* InSiSe3 in P-31m: r²SCAN calculated direct band gap 1.72 eV
* (121) Ta4W surface in I4/m: PBEsol surface formation energy 2.81 J m⁻²
* ZnAl10O16 in Cm: HSE06 calculated VBM–CBM gap 5.18 eV
* TbMn4Si2 in P42/mnm: r²SCAN (remark: 4f moments left out) total magnetic moment per atom 0.00 Bohr magnetons per atom
* Ta2OsB2 in P4/mnc: r²SCAN crystallographic density Dx 16.07 g/cm3, energy relative to competing phases 11 meV/atom, crystal binding energy relative to isolated atoms 7.99 eV atom⁻¹, N(EF) 0.38 per eV per atom
* Hf2TaB6 in P6/mmm: r²SCAN crystallographic density Dx 11.60 g/cm3, energy relative to competing phases 15 meV/atom, crystal binding energy relative to isolated atoms 7.37 eV atom⁻¹, N(EF) 0.19 per eV per atom
* HgAs2O6 in P-31m: r²SCAN total magnetic moment per atom 0.00 Bohr magnetons per atom
* Ca2Ni16Ga in R3m: r²SCAN minimum swap energy ΔE_swap over pairs of unlike atoms -0.11 eV
* Mg2CdZnO4 in I-42m: r²SCAN crystallographic density Dx 4.71 g/cm3, energy relative to competing phases 100 meV/atom, crystal binding energy relative to isolated atoms 4.27 eV atom⁻¹
* Ba3Si6O12N2 in P-3: r²SCAN V/N 13.8 Å³ per atom
* Li2PdSn in Fm-3m: r2SCAN+rVV10 total magnetic moment per atom 0.00 Bohr magnetons per atom
* Na2TlGdCl6 in R-3: r²SCAN (remark: the magnetic order is undecided) total magnetic moment per atom 0.70 Bohr magnetons per atom